First-principles data

single fluorine atom on the (111) face of copper / GGA-PBEsol (remark: the same calculation in r2SCAN+rVV10 missed its lab check on barriers) / hopping barrier along the easiest diffusion direction 0.099 eV